DFT results

| crystal | symmetry | system | functional | remark | E_surf [J/m²] |
|---|---|---|---|---|---|
| MoPt3Pd3 | P63/m | (0001) surface, 6.7 Å film | HSE06 | doubtful: it includes the strain energy of another functional's geometry | 1.75 |